First-principles data

## gaseous GaCl2(OPh), name: dichloro(phenoxo)gallium
G0W0@ωB97X-D3(BJ)//ωB97X-D3(BJ) results
remark: not checked against measurements
binding energy of occupied level 14 (counted from the highest, with levels of like energy grouped): 15.8 eV
binding energy of occupied level 15 (counted from the highest, with levels of like energy grouped): 16.7 eV
binding energy of occupied level 16 (counted from the highest, with levels of like energy grouped): 17.7 eV
binding energy of occupied level 17 (counted from the highest, with levels of like energy grouped): 19.6 eV
binding energy of occupied level 18 (counted from the highest, with levels of like energy grouped): 20.1 eV
binding energy of occupied level 19 (counted from the highest, with levels of like energy grouped): 23.3 eV

## gaseous Se(NHMe)(NEtMe), name: (ethylmethylamido)(methylamido)selenium
G0W0@ωB97X-D3(BJ)//ωB97X-D3(BJ) results
remark: not checked against measurements
binding energy of occupied level 14 (counted from the highest, with levels of like energy grouped): 20.9 eV
binding energy of occupied level 15 (counted from the highest, with levels of like energy grouped): 21.6 eV
binding energy of occupied level 16 (counted from the highest, with levels of like energy grouped): 22.8 eV
binding energy of occupied level 17 (counted from the highest, with levels of like energy grouped): 24.1 eV
binding energy of occupied level 18 (counted from the highest, with levels of like energy grouped): 27.4 eV
binding energy of occupied level 19 (counted from the highest, with levels of like energy grouped): 28.2 eV

## gaseous [Al(NMe2)3]2, name: tris(dimethylamido)aluminium dimer
G0W0@ωB97X-D3(BJ)//ωB97X-D3(BJ) results
remark: not checked against measurements
binding energy of occupied level 14 (counted from the highest, with levels of like energy grouped): 14.7 eV
binding energy of occupied level 15 (counted from the highest, with levels of like energy grouped): 14.9 eV
binding energy of occupied level 16 (counted from the highest, with levels of like energy grouped): 15.1 eV
binding energy of occupied level 17 (counted from the highest, with levels of like energy grouped): 15.1 eV
binding energy of occupied level 18 (counted from the highest, with levels of like energy grouped): 15.5 eV
binding energy of occupied level 19 (counted from the highest, with levels of like energy grouped): 15.5 eV

## gaseous ZnMe(NHtBu), name: (tert-butylamido)(methyl)zinc
G0W0@ωB97X-D3(BJ)//ωB97X-D3(BJ) results
remark: not checked against measurements
binding energy of occupied level 14 (counted from the highest, with levels of like energy grouped): 16.6 eV
binding energy of occupied level 15 (counted from the highest, with levels of like energy grouped): 16.7 eV
binding energy of occupied level 16 (counted from the highest, with levels of like energy grouped): 18.2 eV
binding energy of occupied level 17 (counted from the highest, with levels of like energy grouped): 21.9 eV
binding energy of occupied level 18 (counted from the highest, with levels of like energy grouped): 22.3 eV
binding energy of occupied level 19 (counted from the highest, with levels of like energy grouped): 23.6 eV